Simulation summary

tetragonal ordered CaAg2Ga1.5Al0.5 (No. 115)
functional: r2SCAN
computed bandgap energy: 0.0 eV

hexagonal Sr2Ca3As3 (No. 193)
functional: r2SCAN+rVV10
computed bandgap energy: 0.0 eV

hexagonal CrNiP2 (No. 194)
functional: HSE06
computed bandgap energy: 0.0 eV

hexagonal VIrSi (No. 187)
functional: HSE06
computed bandgap energy: 0.0 eV

monoclinic Cs2CdV2O6Cl2 (No. 8)
functional: HSE06
computed bandgap energy: 4.2 eV

trigonal Mg6Pd2Cu (No. 164)
functional: r2SCAN
computed bandgap energy: 0.0 eV

Gd2(CN2)NBr (Cmmm)
functional: HSE06
computed bandgap energy: 2.8 eV

monoclinic K3ZnF6 (No. 14)
functional: HSE06
computed bandgap energy: 1.1 eV

monoclinic CaMoO3 (No. 14)
functional: HSE06
computed bandgap energy: 1.4 eV

tetragonal Na2USiO6 (No. 142)
functional: r2SCAN
computed bandgap energy: 2.3 eV

Y2PdTe (R3m)
functional: r2SCAN+rVV10
computed bandgap energy: 0.0 eV

orthorhombic CsTeF5 (No. 62)
functional: HSE06
computed bandgap energy: 6.4 eV

RaSrAs6 (Cm)
functional: HSE06
computed bandgap energy: 0.1 eV

cubic HfPdAuIn (No. 216)
functional: HSE06
computed bandgap energy: 0.0 eV

monoclinic CsLaCoO4 (No. 11)
functional: r2SCAN+U
computed bandgap energy: 1.8 eV

mohite (Cu2SnS3)
functional: HSE06
computed bandgap energy: 0.6 eV

K2AgYCl6 (P21/c)
functional: r2SCAN+rVV10
computed bandgap energy: 4.1 eV

orthorhombic RbZnBr3 (No. 36)
functional: HSE06
computed bandgap energy: 4.8 eV

MnTiTe3 (R-3)
functional: HSE06
computed bandgap energy: 0.2 eV

6H-CdI2 (No. 164)
functional: HSE06
computed bandgap energy: 3.1 eV
observed: CdI2 (phase not stated): band gap 3.5 eV

tetragonal SmNi4Sn2 (No. 140)
functional: r2SCAN
remark: 4f levels left out
computed bandgap energy: 0.0 eV

monoclinic CaAu2Bi2 (No. 11)
functional: r2SCAN+rVV10
computed bandgap energy: 0.0 eV

trigonal Ba3Au4Zn2In2 (No. 164)
functional: r2SCAN
computed bandgap energy: 0.0 eV

triclinic C11H11F3N2O4S (No. 2)
functional: HSE06
computed bandgap energy: 3.8 eV

monoclinic RbLiAgBr3 (No. 11)
functional: HSE06
computed bandgap energy: 3.9 eV

trigonal GdHoCu2O4 (No. 164)
functional: HSE06
remark: 4f levels left out
computed bandgap energy: 3.9 eV

tetragonal NaCu2AsSe4 (No. 121)
functional: HSE06
computed bandgap energy: 1.2 eV

orthorhombic SrLaAuTeSe2 (No. 63)
functional: r2SCAN+rVV10
computed bandgap energy: 1.4 eV

Al8Ta6O27F (P1)
functional: HSE06
computed bandgap energy: 1.4 eV

monoclinic Ag2HgSiSeS3 (No. 8)
functional: HSE06
computed bandgap energy: 1.3 eV

monoclinic RbTl2BrF2 (No. 11)
functional: HSE06
computed bandgap energy: 3.8 eV

cubic MgIrZn2 (No. 225)
functional: r2SCAN
computed bandgap energy: 0.0 eV